Simulation summary

Mg4Ag3 in R-3, neutral Mg vacancy (V(Mg)) (next to 6 Ag and 8 Mg), 28-atom cell, Ag-rich / DFT-r2SCAN (remark: doubtful) / ΔE_f 0.00 eV
AgTlO2 in R-3m, (11-20) surface plane, 8.6 Å film / DFT-HSE06 / theoretical smallest direct gap 0.913 eV